First-principles data

With r2SCAN+rVV10, we obtain for the reaction O-H* + O-BH2* → (O)2BH* + H2 (later ligand exchange; following O-H* + BH3 → O-BH2* + H2; the grafted B is bonded to one O and one OH of the surface) on a-SiO2 at a surface coverage of 4.1 OH/nm² (computational cell spanning 1.45 nm^2) (remark: one patch of a glass that a learned potential made; charges from the smooth valence density) a Bader partial charge q of the O reaction center in the transition state of -1.51 e and a Bader partial charge q of the B reaction center in the transition state of 2.14 e.